Relaxed structures from a DFT study of interstitial H near the interface of Al2O3 on Ge(001)

They can include metastable forms and reference structures, such as a clean host or a free molecule. Learned potentials proposed many of the starting structures, and made any amorphous part.

A periodic cell (Al52Ge96H5O90, net moment 1 μB), relaxed in HSE06:
243
Lattice="11.3521 0 0 0 11.3521 0 0.9681 0.4424 29.8057" pbc="T T T"
O 8.532 8.758 0.082
Ge 5.014 10.559 0.442
Ge 2.067 1.97 0.518
Ge 4.394 4.24 0.482
Ge 7.479 1.416 0.691
Ge 10.594 4.868 0.731
Ge 1.07 6.538 0.808
Ge 7.47 7.459 0.815
Ge 9.885 9.716 0.864
Ge 3.342 0.308 1.892
Ge 5.966 2.926 1.911
Ge 0.297 3.025 1.92
Ge 3.068 5.729 1.959
Ge 5.832 8.785 1.986
Ge 8.838 5.846 2.087
Ge 0.233 8.464 2.068
Ge 8.768 0.052 2.194
Ge 1.75 10.101 3.214
Ge 4.465 7.236 3.332
Ge 10.283 1.536 3.384
Ge 7.332 4.394 3.36
Ge 4.63 1.58 3.499
Ge 1.753 4.291 3.467
Ge 7.333 9.983 3.547
Ge 10.18 7.213 3.615
Ge 0.348 0.099 4.768
Ge 8.789 2.947 4.772
Ge 5.92 5.823 4.776
Ge 3.071 8.655 4.758
Ge 5.969 0.106 4.911
Ge 3.148 2.918 4.905
Ge 0.299 5.72 4.868
Ge 8.759 8.617 4.974
Ge 10.203 4.319 6.249
Ge 1.688 7.209 6.237
Ge 4.505 10.015 6.239
Ge 1.718 1.472 6.273
Ge 7.407 1.535 6.273
Ge 4.546 4.395 6.256
Ge 7.331 7.161 6.297
Ge 10.24 10.071 6.253
Ge 0.261 2.889 7.657
Ge 5.953 2.949 7.668
Ge 8.779 5.727 7.665
Ge 3.109 5.787 7.67
Ge 0.255 8.599 7.665
Ge 5.914 8.604 7.671
Ge 3.115 11.403 7.687
Ge 8.815 11.459 7.694
Ge 4.535 1.49 9.084
Ge 10.218 1.507 9.125
Ge 1.689 4.311 9.069
Ge 7.378 4.331 9.102
Ge 4.52 7.192 9.098
Ge 10.187 7.15 9.087
Ge 1.682 9.995 9.083
Ge 7.354 10.014 9.087
Ge 3.078 2.863 10.512
Ge 8.763 2.899 10.524
Ge 11.611 5.701 10.496
Ge 5.956 5.769 10.479
Ge 3.077 8.579 10.499
Ge 8.747 8.556 10.498
Ge 5.946 11.443 10.528
Ge 11.649 11.425 10.5
Ge 4.546 4.312 11.838
Ge 10.202 9.997 11.838
Ge 10.197 4.276 11.945
Ge 1.686 7.124 11.899
Ge 4.452 10.03 11.905
Ge 1.675 1.443 12.012
Ge 7.37 1.495 11.982
Ge 7.327 7.151 11.971
Ge 11.61 8.584 13.233
Ge 5.914 2.972 13.347
Ge 3.14 5.675 13.265
Ge 5.828 8.609 13.305
Ge 8.844 11.379 13.309
Ge 11.512 2.773 13.425
Ge 8.761 5.667 13.351
Ge 3.06 11.346 13.474
Ge 1.708 4.233 14.647
Ge 10.175 7.214 14.638
Ge 7.267 10.069 14.63
Ge 4.484 7.106 14.743
Ge 4.623 1.432 14.777
Ge 7.447 4.196 14.873
Ge 1.491 9.911 14.873
Ge 10.198 1.257 14.989
Ge 11.739 5.849 15.883
Ge 6.501 0.56 16.029
Ge 6.306 6.018 16.01
Ge 8.546 8.522 15.955
Ge 3.071 2.781 16.11
Ge 2.797 8.276 16.137
Ge 8.332 2.289 16.191
Ge 10.939 10.604 16.443
O 7.519 7.204 16.674
O 1.479 7.031 16.848
H 11.027 5.177 17.071
O 9.174 9.495 17.318
H 1.43 1.122 17.42
O 1.899 1.976 17.363
O 3.627 9.085 17.413
H 6.047 11.595 17.445
O 6.227 3.338 17.527
O 3.455 3.775 17.533
O 5.711 5.967 17.715
O 8.762 2.449 17.932
O 11.665 10.897 18.017
Al 5.032 4.351 18.241
O 6.519 9.161 18.152
Al 1.023 6.776 18.635
Al 6.605 7.379 18.564
Al 1.855 3.31 18.656
Al 4.809 9.208 18.653
Al 7.04 2.509 18.892
O 1.799 5.184 18.881
O 11.445 3.16 19.033
Al 8.373 9.371 18.985
O 5.825 1.305 19.191
O 1.312 8.34 19.23
O 10.78 6.227 19.361
O 8.169 7.59 19.367
Al 11.733 9.781 19.433
Al 9.9 2.274 19.539
O 5.093 7.745 19.596
O 4.492 4.758 19.837
O 10.083 9.167 19.813
O 4.479 10.437 19.878
O 7.723 10.633 20.041
O 8.224 1.802 20.139
O 6.921 3.838 20.108
Al 11.171 4.62 20.135
Al 6.059 11.33 20.195
O 2.558 3.095 20.265
Al 9.803 7.45 20.347
Al 2.807 4.972 20.405
O 10.345 0.725 20.563
O 9.731 3.769 20.673
O 1.406 10.736 20.676
O 3.024 6.602 21.15
Al 3.151 10.529 21.073
Al 5.693 4.462 21.21
Al 8.598 0.368 21.286
O 1.094 5.006 21.318
Al 4.59 7.573 21.303
Al 8.17 3.229 21.364
Al 11.681 0.476 21.664
O 5.676 6.175 21.697
O 11.184 7.403 21.732
O 8.788 7.018 21.828
Al 2.758 2.45 21.91
O 3.473 0.705 22.006
Al 1.427 6.649 21.952
O 3.553 9.055 22.006
O 6.241 11.522 21.97
O 4.554 3.387 22.1
O 6.262 8.527 22.136
O 1.008 1.936 22.329
Al 7.094 6.982 22.327
O 8.624 1.788 22.445
O 7.274 4.319 22.455
O 8.527 10.404 22.651
Al 4.921 0.635 23.065
Al 10.048 7.138 23.072
Al 6.783 9.92 23.09
O 11.305 10.925 23.154
O 2.584 3.288 23.538
O 1.708 6.742 23.617
Al 3.876 9.118 23.77
Al 4.306 3.511 23.853
O 5.131 10.421 23.878
O 7.406 6.494 24.002
Al 9.771 10.305 23.96
Al 8.825 1.902 24.149
Al 0.896 2.722 24.058
Al 7.126 4.63 24.174
O 10.378 5.823 24.248
O 10.01 8.505 24.174
O 4.837 1.867 24.31
O 10.286 2.912 24.378
O 4.438 7.641 24.393
O 7.369 2.789 24.623
O 5.305 4.822 24.571
O 2.601 10.055 24.648
Al 1.06 10.947 24.574
Al 12.116 5.956 24.744
O 7.154 9.18 24.832
O 9.031 11.658 24.939
O 1.316 1.267 25.065
O 0.843 4.265 25.191
Al 9.943 4.398 25.383
Al 7.64 7.536 25.393
Al 4.903 6.393 25.456
O 11.216 10.105 25.579
O 8.172 4.73 25.716
Al 10.717 8.295 25.939
Al 5.179 1.508 26.054
O 6.584 0.424 26.166
O 12.019 7.019 26.155
Al 6.426 10.028 26.265
Al 7.311 3.253 26.366
O 9.048 7.686 26.415
Al 3.259 10.179 26.372
O 3.725 0.615 26.46
O 6.337 6.942 26.487
O 2.757 3.129 26.66
O 3.772 5.915 26.734
Al 8.408 11.735 26.689
Al 2.126 1.47 26.768
O 5.648 3.013 26.832
O 8.479 2.171 27.02
Al 0.909 3.856 26.967
O 10.448 4.049 27.048
O 2.773 8.537 26.975
O 4.891 9.643 26.962
O 1.698 10.994 27.225
Al 2.147 6.865 27.275
O 7.928 10.015 27.307
Al 11.268 10.605 27.425
O 9.999 0.424 27.537
O 11.948 2.191 27.516
Al 3.46 4.377 27.612
O 10.71 8.947 27.653
Al 10.142 2.29 27.786
O 1.774 5.116 27.864
Al 8.978 8.714 27.939
Al 6.385 6.86 28.289
Al 3.875 8.641 28.447
O 6.244 5.229 28.901
O 7.992 7.503 28.894
H 5.556 10.506 28.893
O 2.614 1.374 28.992
O 2.534 7.353 28.981
Al 2.129 11.059 28.991
O 5.236 7.815 29.087
H 10.981 5.028 29.165
O 11.767 10.816 29.305
O 3.953 3.786 29.372
O 9.644 2.575 29.474
O 3.289 9.946 29.466
O 7.306 0.738 29.715

A periodic cell (Al52Ge96H5O90, charge -1), relaxed in HSE06:
243
Lattice="11.3521 0 0 0 11.3521 0 0.9681 0.4424 29.8057" pbc="T T T"
O 8.517 8.767 0.087
Ge 4.997 10.584 0.442
Ge 2.052 1.96 0.518
Ge 4.382 4.238 0.491
Ge 7.465 1.429 0.696
Ge 10.576 4.895 0.731
Ge 1.058 6.554 0.812
Ge 7.455 7.475 0.841
Ge 9.872 9.728 0.874
Ge 3.332 0.332 1.906
Ge 0.28 3.045 1.904
Ge 5.963 2.95 1.917
Ge 3.059 5.753 1.952
Ge 5.815 8.818 1.987
Ge 8.832 5.874 2.103
Ge 0.224 8.486 2.072
Ge 8.758 0.076 2.193
Ge 1.729 10.14 3.216
Ge 4.441 7.274 3.327
Ge 10.261 1.576 3.378
Ge 7.314 4.433 3.366
Ge 4.617 1.623 3.502
Ge 1.733 4.323 3.453
Ge 7.314 10.024 3.545
Ge 10.167 7.253 3.622
Ge 0.333 0.153 4.762
Ge 8.775 2.995 4.771
Ge 5.904 5.878 4.771
Ge 3.054 8.702 4.755
Ge 5.96 0.157 4.908
Ge 3.135 2.973 4.898
Ge 0.292 5.765 4.863
Ge 8.746 8.672 4.97
Ge 10.186 4.38 6.241
Ge 4.524 4.461 6.249
Ge 1.668 7.267 6.233
Ge 4.485 10.079 6.225
Ge 10.222 10.136 6.245
Ge 1.699 1.54 6.259
Ge 7.389 1.596 6.271
Ge 7.308 7.23 6.288
Ge 0.256 2.97 7.647
Ge 8.766 5.808 7.644
Ge 3.102 0.131 7.664
Ge 8.806 0.182 7.688
Ge 5.935 3.022 7.656
Ge 3.095 5.864 7.668
Ge 5.896 8.684 7.662
Ge 11.59 8.669 7.658
Ge 4.506 1.575 9.068
Ge 10.208 1.6 9.107
Ge 1.673 4.399 9.069
Ge 7.355 4.428 9.072
Ge 10.163 7.231 9.08
Ge 4.492 7.29 9.091
Ge 1.667 10.088 9.055
Ge 7.337 10.1 9.075
Ge 5.944 0.201 10.503
Ge 11.645 0.169 10.47
Ge 3.066 2.956 10.507
Ge 8.759 3.022 10.482
Ge 11.601 5.809 10.495
Ge 5.937 5.87 10.453
Ge 8.726 8.646 10.491
Ge 3.056 8.697 10.488
Ge 4.531 4.429 11.818
Ge 10.18 10.112 11.801
Ge 7.365 1.639 11.927
Ge 10.181 4.383 11.934
Ge 1.649 7.271 11.896
Ge 4.456 10.146 11.878
Ge 1.653 1.544 11.995
Ge 7.292 7.246 11.964
Ge 8.869 0.214 13.234
Ge 3.099 5.801 13.216
Ge 5.949 3.12 13.313
Ge 5.796 8.707 13.304
Ge 11.574 8.747 13.253
Ge 11.449 2.849 13.407
Ge 8.749 5.793 13.351
Ge 3.092 11.477 13.435
Ge 7.276 10.252 14.492
Ge 1.628 4.377 14.552
Ge 4.562 1.685 14.716
Ge 4.434 7.185 14.744
Ge 10.088 7.394 14.656
Ge 1.488 10.129 14.836
Ge 7.468 4.335 14.915
Ge 10.307 1.237 15.002
Ge 11.626 5.94 15.811
Ge 6.449 0.716 15.877
Ge 3.25 3.3 16.008
Ge 2.652 8.32 16.044
Ge 8.503 8.806 15.965
Ge 6.282 6.207 16.052
Ge 8.389 2.304 16.166
O 4.118 4.718 16.608
O 7.263 7.658 16.667
Ge 0.856 0.31 16.79
O 1.368 7.067 16.846
H 10.925 5.197 16.968
H 6.055 11.405 17.179
O 3.442 9.036 17.399
O 9.047 9.676 17.359
O 2.628 2.533 17.471
O 6.066 3.157 17.704
O 6.042 6.03 17.85
O 8.701 2.419 17.973
Al 5.096 4.522 18.054
O 11.841 10.533 18.082
O 6.191 9.447 18.533
Al 1.034 6.655 18.602
Al 6.613 7.624 18.601
Al 1.716 3.187 18.744
Al 4.451 9.086 18.748
H 5.075 1.177 18.762
O 1.798 5.04 18.794
Al 7.052 2.454 18.946
Al 8.765 9.409 19.041
O 11.354 3.044 19.05
O 5.899 1.039 19.233
O 10.759 6.146 19.34
O 8.215 7.712 19.353
O 1.491 8.074 19.446
Al 11.944 9.563 19.499
Al 9.818 2.179 19.576
O 4.98 7.654 19.619
O 4.386 4.644 19.65
O 10.292 9.031 19.876
O 4.259 10.404 19.884
O 7.923 10.552 20.041
Al 6.139 10.762 19.961
Al 11.084 4.548 20.132
O 8.156 1.732 20.186
O 6.855 3.708 20.234
O 2.491 3.013 20.327
Al 2.745 4.884 20.357
Al 9.832 7.358 20.382
O 10.288 0.699 20.637
O 9.671 3.695 20.683
O 1.383 10.617 20.797
Al 5.486 4.376 21.031
O 1.043 4.959 21.248
O 3.065 6.424 21.219
Al 3.108 10.453 21.19
Al 8.494 0.317 21.349
Al 8.139 3.207 21.45
Al 4.604 7.451 21.357
Al 11.629 0.392 21.698
O 5.652 5.998 21.651
O 8.797 6.925 21.823
O 11.173 7.309 21.768
O 6.228 11.241 21.799
Al 1.429 6.578 21.931
Al 2.725 2.352 21.956
O 3.545 8.944 22.048
O 3.469 0.638 22.058
O 4.535 3.312 22.061
O 6.272 8.294 22.141
Al 7.121 6.677 22.329
O 0.987 1.845 22.376
O 8.499 1.731 22.504
O 7.549 4.46 22.547
O 8.494 10.321 22.693
Al 5.001 0.513 22.97
Al 10.032 7.062 23.099
Al 6.774 9.73 23.062
O 11.27 10.858 23.198
O 2.607 3.195 23.57
O 1.698 6.653 23.604
Al 4.345 3.426 23.827
Al 3.871 9.036 23.801
O 5.155 10.322 23.842
Al 9.741 10.232 23.99
Al 0.897 2.651 24.091
O 7.394 6.452 24.066
O 4.921 1.769 24.225
Al 8.811 1.848 24.194
Al 7.173 4.589 24.235
O 10.002 8.435 24.201
O 10.37 5.759 24.284
O 10.278 2.847 24.399
O 4.434 7.559 24.41
O 5.325 4.746 24.562
Al 1.048 10.884 24.597
O 7.368 2.757 24.661
O 2.6 9.999 24.653
Al 12.115 5.893 24.752
O 7.155 9.114 24.852
O 9.037 11.602 24.967
O 1.304 1.201 25.096
O 0.846 4.199 25.198
Al 9.943 4.337 25.408
Al 7.649 7.492 25.432
Al 4.926 6.318 25.465
O 11.223 10.036 25.614
O 8.181 4.678 25.788
Al 5.199 1.445 26
Al 10.724 8.238 25.97
O 12.03 6.966 26.159
O 6.599 11.722 26.163
Al 6.436 9.978 26.273
O 3.732 0.577 26.418
Al 7.306 3.202 26.41
Al 3.264 10.139 26.376
O 6.34 6.893 26.513
O 9.057 7.642 26.454
O 2.752 3.081 26.673
O 3.784 5.856 26.738
Al 8.415 11.681 26.714
Al 2.139 1.419 26.787
O 5.631 2.945 26.816
O 8.483 2.116 27.038
Al 0.921 3.801 26.982
O 2.789 8.488 26.965
O 4.895 9.61 26.964
O 10.463 3.993 27.064
O 1.72 10.945 27.241
Al 2.16 6.817 27.275
O 7.933 9.969 27.323
Al 11.283 10.554 27.45
O 11.957 2.137 27.538
Al 3.465 4.329 27.619
O 10.008 11.724 27.556
O 10.728 8.893 27.687
Al 10.151 2.242 27.804
O 1.779 5.072 27.868
Al 8.991 8.68 27.974
Al 6.393 6.829 28.31
Al 3.878 8.601 28.449
O 6.24 5.193 28.899
O 7.992 7.479 28.924
H 5.528 10.538 28.892
O 2.641 1.339 28.99
O 2.535 7.321 28.975
Al 2.143 11.027 29.011
O 5.239 7.785 29.096
H 10.966 5.075 29.158
O 11.777 10.799 29.312
O 3.953 3.766 29.374
O 9.643 2.564 29.476
O 3.295 9.903 29.47
O 7.289 0.763 29.706

A periodic cell (Al52Ge96H4O90), relaxed in r2SCAN:
242
Lattice="11.3521 0 0 0 11.3521 0 0.9681 0.4424 29.8057" pbc="T T T"
O 8.56 8.745 0.076
Ge 5.011 10.632 0.411
Ge 2.054 1.962 0.503
Ge 4.392 4.22 0.511
Ge 7.497 1.445 0.679
Ge 10.569 4.923 0.694
Ge 1.064 6.562 0.789
Ge 7.463 7.481 0.862
Ge 9.903 9.737 0.871
Ge 3.346 0.364 1.897
Ge 5.985 2.955 1.919
Ge 0.267 3.067 1.862
Ge 3.062 5.769 1.934
Ge 5.813 8.853 1.951
Ge 8.845 5.89 2.103
Ge 0.249 8.499 2.062
Ge 8.767 0.086 2.176
Ge 1.731 10.177 3.2
Ge 4.434 7.314 3.296
Ge 10.253 1.613 3.35
Ge 1.72 4.349 3.425
Ge 7.315 4.466 3.356
Ge 4.621 1.651 3.497
Ge 7.305 10.055 3.522
Ge 10.173 7.286 3.609
Ge 0.328 0.204 4.737
Ge 5.9 5.926 4.743
Ge 3.056 8.746 4.733
Ge 8.774 3.035 4.754
Ge 0.291 5.8 4.845
Ge 5.959 0.189 4.894
Ge 3.129 3.014 4.872
Ge 8.745 8.712 4.946
Ge 1.689 1.594 6.236
Ge 7.377 1.647 6.243
Ge 10.177 4.431 6.222
Ge 4.51 4.517 6.214
Ge 1.658 7.321 6.202
Ge 4.475 10.127 6.211
Ge 10.206 10.197 6.217
Ge 7.298 7.283 6.262
Ge 3.091 0.193 7.643
Ge 0.248 3.029 7.626
Ge 5.925 3.084 7.619
Ge 3.089 5.927 7.631
Ge 8.755 5.868 7.62
Ge 5.886 8.736 7.641
Ge 11.585 8.74 7.621
Ge 8.784 0.244 7.662
Ge 4.488 1.657 9.035
Ge 1.66 4.483 9.031
Ge 7.33 4.497 9.038
Ge 10.14 7.326 9.034
Ge 1.655 10.154 9.034
Ge 7.3 10.179 9.05
Ge 10.186 1.664 9.072
Ge 4.477 7.347 9.064
Ge 11.616 0.239 10.439
Ge 8.735 3.091 10.443
Ge 5.915 5.932 10.436
Ge 11.59 5.92 10.436
Ge 5.886 0.266 10.486
Ge 3.063 3.058 10.472
Ge 8.702 8.74 10.454
Ge 3.052 8.763 10.462
Ge 4.507 4.52 11.826
Ge 10.15 4.511 11.838
Ge 10.157 10.189 11.783
Ge 1.643 1.63 11.921
Ge 7.309 1.728 11.874
Ge 1.638 7.356 11.868
Ge 7.255 7.352 11.914
Ge 4.403 10.214 11.889
Ge 8.828 0.317 13.196
Ge 3.08 5.914 13.229
Ge 11.569 8.844 13.236
Ge 11.465 3.011 13.284
Ge 5.899 3.158 13.303
Ge 8.742 5.921 13.271
Ge 5.798 8.814 13.315
Ge 2.992 0.203 13.424
Ge 1.622 4.47 14.547
Ge 7.244 10.392 14.538
Ge 10.1 7.464 14.621
Ge 4.559 1.639 14.679
Ge 4.313 7.4 14.749
Ge 10.044 1.689 14.839
Ge 7.447 4.479 14.787
Ge 1.228 10.387 14.87
Ge 11.57 5.983 15.822
Ge 3.172 3.201 15.933
Ge 8.543 8.894 15.933
Ge 6.245 6.368 15.958
Ge 2.437 8.509 16.149
Ge 6.155 0.483 16.169
Ge 7.793 2.453 16.435
O 4.167 4.519 16.583
O 7.319 7.736 16.657
H 10.834 5.216 16.933
O 1.244 7.142 16.924
O 2.387 2.389 17.302
O 9.232 9.726 17.412
Ge 10.968 11.123 17.375
O 3.333 8.907 17.559
O 6.408 3.241 17.676
O 6.04 6.067 17.755
O 8.714 2.354 18.039
Al 5.203 4.506 17.963
O 0.727 10.004 18.107
H 5.309 1.078 18.369
O 6.193 9.453 18.456
Al 1.037 6.551 18.636
Al 6.642 7.624 18.57
Al 1.699 3.148 18.666
O 1.905 4.997 18.683
Al 4.481 9.04 18.773
O 11.338 3.117 18.971
O 5.926 1.056 19.114
Al 7.163 2.383 19.078
Al 8.789 9.39 19.119
O 10.729 6.085 19.308
O 8.24 7.694 19.318
Al 9.896 2.113 19.556
O 4.472 4.505 19.551
O 5.081 7.629 19.639
Al 0.665 9.333 19.716
O 1.501 7.78 19.791
O 10.3 8.982 19.944
O 4.301 10.367 19.904
Al 6.112 10.786 19.877
Al 11.077 4.508 20.132
O 7.873 10.474 20.106
O 10.624 0.671 20.277
O 8.248 1.617 20.282
O 2.504 2.955 20.257
O 6.921 3.607 20.329
Al 2.802 4.816 20.279
Al 9.827 7.283 20.385
O 9.732 3.606 20.741
O 1.436 10.468 20.886
Al 5.482 4.266 20.988
O 1.098 4.992 21.125
O 3.212 6.285 21.209
Al 3.164 10.392 21.23
Al 4.698 7.343 21.373
Al 8.234 3.136 21.54
Al 8.069 11.603 21.536
Al 11.644 0.364 21.624
O 5.735 5.863 21.603
O 6.227 11.527 21.643
Al 1.497 6.672 21.728
O 11.153 7.281 21.739
O 8.806 6.854 21.816
Al 2.734 2.306 21.913
O 4.545 3.226 22.036
O 3.578 8.841 22.021
O 3.478 0.588 22.072
O 6.297 8.135 22.21
O 0.995 1.809 22.345
Al 7.182 6.482 22.354
O 8.554 1.641 22.587
O 7.686 4.43 22.619
O 8.325 10.248 22.814
Al 5.048 0.513 22.939
Al 10.058 7.034 23.087
O 11.214 10.852 23.148
Al 6.777 9.426 23.301
O 2.621 3.159 23.532
O 1.7 6.698 23.452
O 5.207 10.256 23.713
Al 4.352 3.379 23.815
Al 3.86 8.971 23.776
Al 9.727 10.205 24.001
Al 0.917 2.623 24.066
O 7.403 6.393 24.11
O 4.967 1.735 24.227
O 9.982 8.409 24.196
Al 8.856 1.807 24.281
Al 7.207 4.524 24.285
O 10.41 5.739 24.26
O 10.312 2.824 24.415
O 4.476 7.535 24.433
O 5.348 4.695 24.549
Al 1.052 10.859 24.534
Al 0.84 5.889 24.643
O 2.623 9.977 24.612
O 7.401 2.715 24.721
O 7.135 8.979 25.013
O 9.062 11.551 25.02
O 1.33 1.166 25.063
O 0.894 4.198 25.154
Al 10 4.341 25.405
Al 4.967 6.271 25.469
Al 7.707 7.35 25.526
O 11.261 10.003 25.586
O 8.225 4.66 25.825
Al 5.251 1.412 26.007
Al 10.78 8.2 25.958
O 12.094 6.932 26.085
O 6.631 11.658 26.212
O 3.774 0.538 26.384
Al 6.482 9.917 26.416
Al 3.279 10.106 26.361
Al 7.347 3.189 26.477
O 9.133 7.575 26.496
O 2.803 3.055 26.624
O 6.369 6.79 26.563
O 3.809 5.823 26.722
Al 2.183 1.391 26.752
O 5.664 2.915 26.846
Al 8.453 11.642 26.775
Al 0.97 3.786 26.944
O 2.808 8.458 26.938
O 4.904 9.574 27.012
O 8.529 2.085 27.064
O 10.515 3.977 27.053
Al 2.189 6.781 27.247
O 1.766 10.922 27.234
O 7.997 9.926 27.4
Al 11.338 10.526 27.44
O 12.01 2.116 27.507
Al 3.508 4.291 27.605
O 10.063 11.699 27.572
O 10.808 8.857 27.68
Al 10.213 2.225 27.806
O 1.815 5.038 27.857
Al 9.076 8.629 28.018
Al 6.425 6.782 28.356
Al 3.901 8.573 28.444
O 6.283 5.141 28.921
O 2.556 7.301 28.95
O 8.029 7.441 28.942
H 5.509 10.613 28.863
O 2.701 1.324 28.964
Al 2.187 11.014 29.011
H 10.955 5.129 29.119
O 5.263 7.755 29.111
O 11.818 10.799 29.308
O 3.974 3.756 29.363
O 9.705 2.572 29.477
O 3.321 9.87 29.479
O 7.324 0.788 29.648
